Calculated properties

a (010)-oriented ZrTiO$_4$ surface (P2$_1$/m) (3.8 Å film) was studied in DFT (PBEsol), where its specific surface energy equals 0.46 J m-2.
Within DFT (PBE), a (11-20)-oriented α-LiGaO$_2$ surface (8.7 Å film) (remark: doubtful: it includes the strain energy of another functional's geometry) is found to have a specific surface energy of 1.44 J m-2.
a (010)-oriented TiPdSi$_2$ surface (Pmc2$_1$) (9.5 Å film) was studied in DFT (PBEsol), where its specific surface energy equals 1.55 J m-2.
Within PET-MAD-S 1.6 (machine-learned potential), a (100)-oriented AgAl$_4$ surface (C2/m) (8.2 Å film) is found to have a specific surface energy of 1.01 J m-2.
Within DFT (PBEsol), a (100)-oriented C54 TiGe$_2$ surface (11.2 Å film) is found to have a specific surface energy of 1.78 J m-2.
Within optB88-vdW, a (110)-oriented TiNbRu$_2$ surface (Fm-3m) (4.4 Å film) (remark: doubtful: it includes the strain energy of another functional's geometry) is found to have a specific surface energy of 2.32 J m-2.
a (110)-oriented rock-salt CsCl surface (Fm-3m) (12.2 Å film) was studied in PET-MAD-S 1.6 (machine-learned potential), where its specific surface energy equals 0.23 J m-2.
Within r2SCAN meta-GGA, a (001)-oriented rock-salt CaS surface (Fm-3m) (8.5 Å film) (remark: doubtful: it includes the strain energy of another functional's geometry) is found to have a specific surface energy of 0.51 J m-2.
a (101)-oriented TiSb$_2$ surface (I4/mcm) (10.8 Å film) was studied in WC (remark: doubtful: it includes the strain energy of another functional's geometry), where its specific surface energy equals 1.09 J m-2.
Within DFT (PBE), a (001)-oriented HfTiO$_4$ surface (P-42$_1$m) (6.2 Å film) (remark: doubtful: it includes the strain energy of another functional's geometry) is found to have a specific surface energy of 0.92 J m-2.
Within DFT-LDA, a (101)-oriented CuO surface (P4$_2$/mmc) (5.0 Å film) is found to have a specific surface energy of 0.79 J m-2.
a (11-20)-oriented HfVN$_2$ surface (P-6m2) (3.6 Å film) was studied in DFT (PBEsol), where its specific surface energy equals 1.69 J m-2.
a (111)-oriented vacancy-ordered double perovskite Cs$_2$SnI$_6$ surface (7.0 Å film) was studied in DFT (PBE), where its specific surface energy equals 0.04 J m-2.
Within r2SCAN meta-GGA, a (100)-oriented PtNiSi$_2$ surface (Pmn2$_1$) (7.0 Å film) (remark: doubtful: it includes the strain energy of another functional's geometry) is found to have a specific surface energy of 1.75 J m-2.
Within DFT (PBEsol), a (110)-oriented HfZrCN surface (P4/mmm) (4.6 Å film) (remark: doubtful: it includes the strain energy of another functional's geometry) is found to have a specific surface energy of 1.87 J m-2.
Within SevenNet-0 (machine-learned potential), a (001)-oriented α-LaC$_2$ surface (6.6 Å film) is found to have a specific surface energy of 0.67 J m-2.
Within DFT (PBE), a (001)-oriented Ga$_2$Ge$_2$O$_7$ surface (C2/c) (4.6 Å film) is found to have a specific surface energy of 0.88 J m-2.
a (11-20)-oriented Hg$_3$Zn$_2$SeTe$_4$ surface (R3m) (6.6 Å film) was studied in r²SCAN+D4 (remark: doubtful: it includes the strain energy of another functional's geometry), where its specific surface energy equals 0.25 J m-2.
a (10-10)-oriented wurtzite AlP surface (6.6 Å film) was studied in PBE+D3, where its specific surface energy equals 0.94 J m-2.
Within DFT (PBE), a (11-20)-oriented Pd$_2$BiSb surface (P-6m2) (6.3 Å film) is found to have a specific surface energy of 0.73 J m-2.
Within SCAN, the (11-20) surface of wurtzite AlN (P63mc) (4.7 Å film) (remark: doubtful: it includes the strain energy of another functional's geometry) is found to have a specific surface energy of 2.59 J m-2.
Within PET-MAD-S 1.6 (machine-learned potential), a (10-10)-oriented hexagonal CdTe surface (P6$_3$mc) (4.0 Å film) is found to have a specific surface energy of 0.22 J m-2.
Within r2SCAN meta-GGA, a (11-20)-oriented AuCuSn$_2$ surface (P-6m2) (6.3 Å film) (remark: doubtful: it includes the strain energy of another functional's geometry) is found to have a specific surface energy of 0.82 J m-2.
Within DFT-LDA, a (010)-oriented ScInN$_2$ surface (C2/m) (6.4 Å film) is found to have a specific surface energy of 2.29 J m-2.
Within PET-OMAD-S (machine-learned potential), a (11-20)-oriented Sn$_2$SbBr surface (P-6m2) (6.4 Å film) is found to have a specific surface energy of 0.41 J m-2.
Within DFT (PBE), the (11-20) surface of NaBiS2 (R-3m) (8.1 Å film) (remark: doubtful: it includes the strain energy of another functional's geometry) is found to have a specific surface energy of 0.37 J m-2.
a (010)-oriented ScCu$_2$AlO$_4$ surface (C2/m) (4.5 Å film) was studied in DFT (PBEsol), where its specific surface energy equals 1.23 J m-2.
a (11-20)-oriented Li$_2$NbBiO$_6$ surface (R-3) (5.2 Å film) was studied in DFT (PBEsol), where its specific surface energy equals 0.89 J m-2.
The (001) surface of rammelsbergite (NiAs$_2$) (Pnnm) (8.8 Å film) was studied in DFT (PBE) (remark: doubtful: it includes the strain energy of another functional's geometry), where its specific surface energy equals 1.02 J m-2.
Within DFT (PBEsol), a (001)-oriented pyrite-type PdAs$_2$ surface (12.2 Å film) (remark: doubtful: it includes the strain energy of another functional's geometry) is found to have a specific surface energy of 0.89 J m-2.
Within r²SCAN+D3(BJ), a (101)-oriented β-BaZn$_2$As$_2$ surface (I4/mmm) (7.8 Å film) (remark: doubtful: it includes the strain energy of another functional's geometry) is found to have a specific surface energy of 0.80 J m-2.
Within DFT (PBE), a (100)-oriented Pb$_2$SSe surface (Pmn2$_1$) (8.6 Å film) (remark: doubtful: it includes the strain energy of another functional's geometry) is found to have a specific surface energy of 0.24 J m-2.